Computed values

At the DFT (PBEsol) level, Hf_Nb in ordered Ta0.25Nb0.75N (space group P-6m2, #187) (on 1 of 9 sublattice sites) shows a unit-cell parameter a of 5.882 Å, a lattice parameter c of 2.861 Å, a ⟨d_NN⟩ (dopant site, 6-fold coordination) of 2.242 Å and a per-atom volume change ΔV/V_0 of 0.653 %.

At the DFT (PBE) level, Zr_Hf in Hf3InN4 (space group Pm-3m, #221) (on 1 of 24 sublattice sites) (remark: doubtful: it includes the strain energy of another functional's geometry) shows a ΔE_sub of -0.11 eV.

According to DFT (PBE), FePS3 (space group C2/m) has a magnetization M of 0.77 μB/atom.

According to r2SCAN meta-GGA, the (0001) surface of α-quartz GeO2 (space group P3221) (7.7 Å film) has an ionization potential of 8.65 eV.

At the DFT-LDA level, Ag_Pd in PdAsP (space group Cc, #9) (dopant: Ag, 8.33%) shows a unit-cell parameter a of 6.864 Å, a unit cell dimension b of 6.020 Å, a lattice parameter c of 6.006 Å, a ⟨d_NN⟩ (dopant site, 4-fold coordination) of 2.446 Å and a per-atom volume change ΔV/V_0 of 0.654 %.

At the DFT (PBEsol) level, In_Ti in ilmenite-type NiTiO3 (on 1 of 8 sublattice sites) shows a calculated largest E_g near the Fermi energy of 0.507 eV and a calculated ε(lowest unoccupied) − ε(highest occupied) of 0.000 eV.

At the SCAN level, the (100) surface of BaBiO2Br (space group I4mm) (8.1 Å film) (remark: doubtful: it includes the strain energy of another functional's geometry) shows a surface energy per unit area of 0.63 J m⁻².

According to DFT-LDA, neutral H_i in SrCu2S2 (space group I4/mmm, #139) (supercell of 45 atoms) has a total spin magnetic moment of the cell of 0.926 μB and a max. atomic spin moment m_s of 0.102 μB.

According to DFT (PBE), Sr2HfZrO6 (space group I4/m, #87) has a unit-cell parameter a of 5.799 Å and a lattice parameter c of 8.373 Å.

According to LDA (VWN), a 2D sheet of Janus PtSSe (space group P3m1, #156) (3-layer stack) (remark: doubtful) has an electronic DOS in a window of about ±0.2 eV centered on the Fermi energy of 0.149 states/eV per atom.

At the DFT (PBEsol) level, the (110) surface plane of cubic SrCl2 (22.0 Å thick) shows a surface energy per unit area of 0.30 J m⁻².

According to DFT (PBE), MgNiO2 (space group C2/m, #12) (remark: doubtful) has a max. atomic spin moment m_s of 1.449 μB.

According to DFT (PBE), the (0001) surface plane of ilmenite-type MgGeO3 (4.6 Å thick) has an average nearest-neighbor distance of 1.914 Å, a slab thickness between the outermost nuclei of 3.087 Å and a minimum interatomic distance of 1.914 Å.

According to HSE06@PBE, a 2D sheet of SnGe3AsS2Cl (space group Pm, #6) (1-layer) has a calculated minimum direct energy gap of 1.101 eV.

According to DFT-LDA, Mg_Ge in ordered Si0.5Ge0.5 (space group R-3m, #166) (on 1 of 14 sublattice sites) has a calculated ε(lowest unoccupied) − ε(highest occupied) of 0.000 eV.

At the PBE+D3(BJ) level, a 2D sheet of Sb2Se3 (space group Pnma, #62) (1-layer) shows an average nearest-neighbor distance of 2.717 Å, a thickness t measured between outermost atomic centres of 6.280 Å, a unit-cell parameter a of 3.991 Å and a unit cell dimension b of 9.681 Å.

According to DFT (PBEsol), NiAg (space group R-3m, #166) has an average Fermi velocity of 3.063 10⁵ m/s.

At the rVV10 level, a 2D sheet of ordered W0.5Mo0.5O3 (space group Pm, #6) (1-layer) shows a cleavage energy of 0.45 J m⁻².

According to DFT (PBE), neutral P_Cl in FePCl (space group Pmn2_1, #31) (relative to the pure elements, supercell of 24 atoms) has a formation energy E_f of 0.58 eV.

At the PET-MAD-S 1.6 (machine-learned potential) level, Bi_Mg in MgHf2N3I (space group P4/mmm, #123) (on 1 of 4 sublattice sites) shows a ΔE_sub of 6.85 eV.

According to revPBE, B2NP (space group P3m1, #156) has an atomic volume of 9.0 Å³/atom.

According to AM05, Ti4Si3Ge (space group Fmmm) (remark: doubtful: it includes the strain energy of another functional's geometry) has an E_form of -0.61 eV atom⁻¹.

At the DFT (PBEsol) level, a (001) film of NiS (about 14 Å thick, with Se for the outermost S) shows an average nearest-neighbor distance of 2.247 Å, a thickness t measured between outermost atomic centres of 13.07 Å and a separation between a replacement atom and the closest atom in the rest of the thin film of 2.307 Å.

At the DFT (PBEsol) level, the (010) surface plane of YTlBr4 (space group Cmmm, #65) (20.9 Å thick) shows an electron affinity of 3.64 eV.

At the MEAM (force field) level, Fe4Co (space group C2/m) shows an atomic volume of 11.7 Å³/atom.

At the DFT (PBEsol) level, the (110) surface plane of In3PAs2 (space group C222_1, #20) (17.1 Å thick) shows an electron affinity of 4.06 eV.

At the optB88-vdW level, Al5NbC6 (space group C2/m, #12) shows an electronic DOS in a window of about ±0.4 eV centered on the Fermi energy of 0.484 states/eV per atom.

According to DFT-LDA, the (11-20) surface plane of Ga2Al2P3As (space group R3m, #160) (9.8 Å thick) has an electron affinity of 4.60 eV.

At the HSE06 hybrid DFT level, a 2D sheet of Sc2Ge2S5 (space group P-3m1, #164) (2-layer stack) shows an ionization potential of 6.22 eV.

According to PBE+D3(BJ), the (11-20) surface plane of CuPt-ordered Ga0.5Al0.5As (10.1 Å thick) (remark: doubtful: it includes the strain energy of another functional's geometry) has a surface energy per unit area of 0.95 J m⁻².

According to DFT-LDA, a 2D sheet of ZrTi2SnS8 (space group Pm, #6) (1-layer) has an electron affinity of 6.00 eV.

According to DFT (PBEsol), a neutral Co interstitial in Co (space group Fm-3m) (27-atom cell) has an electronic DOS in a window of about ±0.4 eV centered on the Fermi energy of 1.120 states/eV per atom, a spin polarization P close to the Fermi level of -39.63 %, a total spin magnetic moment of the cell of 42.72 μB and a max. atomic spin moment m_s of 1.627 μB.